Simulation summary

AgBaBiTe3 in P2_1/m, #11 / DFT (PBEsol) / electron band mass 0.21 m₀
Cr2V3W3 in Immm, #71, (010) facet, 10.7 Å thick / DFT (r2SCAN) / surface energy 3.25 J/m^2
Ga4Pd3Sr2Zn in P-4m2, #115 / DFT (PBEsol) / mean atomic volume 19.6 Å³ per atom
IMgO6Tl in P312, #149, (11-20) facet, 10.4 Å thick / optPBE-vdW / electron affinity (EA) 7.07 eV
CdCe2Pd2, (100) surface slab, thickness t ≈ 12 Å / DFT (PBEsol) / cell length a 3.764 Å / length of lattice vector b 7.672 Å / nearest-neighbor distance averaged over all atoms 2.855 Å / vertical height h between the lowest and highest atoms 10.08 Å
Al6IrRuTa4 in P-3m1, #164 / DFT (PBEsol) / mean atomic volume 15.2 Å³ per atom
Mg3O14P2Pb3Te in P321, #150, Sb-for-P substitution, 1/4 substitution / TM (remark: doubtful: it includes the strain energy of another functional's geometry) / substitution energy E_sub 4.69 eV
GeNiPd in P4/nmm, #129, Ga-for-Ni substitution, 1/8 substitution / PET-OMat-S (machine-learned potential) / substitution energy E_sub 1.49 eV
BaI6SrTl2 in R3, #146 / DFT (PBEsol) / GH 2.93 GPa / isotropic Young's modulus in the Voigt–Reuss–Hill (VRH) scheme 8.27 GPa / C11 20.98 GPa / C12 15.89 GPa
bismuth indate in R3c, #161, (11-20) facet, 11.7 Å thick / DFT (LDA) / electron affinity (EA) 4.11 eV
CdHgS2, (100) surface slab, t_film ≈ 10 Å, surface ∥ parent {110}_cubic, outermost S → Te / TASK / electron affinity (EA) 3.59 eV
CoCrV4 in P4/mmm, #123, (110) facet, 8.2 Å thick / hybrid DFT (HSE06) / calculated energy band gap 0.00 eV
Cs2NaO4V in P2_1/m, #11, (010) facet, 9.2 Å thick / vdW-DF-cx (remark: doubtful: it includes the strain energy of another functional's geometry) / surface energy 0.55 J/m^2
N3TaZr in Pnma, #62, (100) facet, 8.6 Å thick / DFT (LDA) / electron affinity (EA) 4.90 eV
Al2CTa3 in P4_132, #213, (001) facet, 8.8 Å thick / r²SCAN+SOC / surface energy 3.01 J/m^2
Se4Ti5 in I4/m, #87, (001) facet, 3.4 Å thick / hybrid DFT (HSE06) / ionisation energy 3.65 eV